ωB97M-V//ωB97X-D3(BJ) run on gaseous BiH3, name: bismuth trihydride (remark: the ion is at best metastable) finished: bismuth 6p content of the orbital containing the added electron in the relaxed negative ion = 48 %, hydrogen 1s content of the orbital containing the added electron in the relaxed negative ion = 37 %, contribution from outside the free atoms' occupied shells to the extra electron's orbital in the optimised anion = 12 %, r_rms (added-electron orbital, anion at its optimized geometry) = 2.5 Å
ωB97M-V//ωB97X-D3(BJ) run on gaseous BiOCl, name: chlorooxobismuth finished: bismuth 6p content of the orbital containing the added electron in the relaxed negative ion = 71 %, oxygen 2p content of the orbital containing the added electron in the relaxed negative ion = 22 %, r_rms (added-electron orbital, anion at its optimized geometry) = 2.0 Å
ωB97M-V//ωB97X-D3(BJ) run on gaseous BiH, name: bismuth monohydride finished: bismuth 6p content of the orbital containing the added electron in the relaxed negative ion = 98 %, r_rms (added-electron orbital, anion at its optimized geometry) = 2.1 Å
ωB97M-V//ωB97X-D3(BJ) run on gaseous BiO, name: bismuth monoxide finished: bismuth 6p content of the orbital containing the added electron in the relaxed negative ion = 76 %, oxygen 2p content of the orbital containing the added electron in the relaxed negative ion = 21 %, r_rms (added-electron orbital, anion at its optimized geometry) = 2.0 Å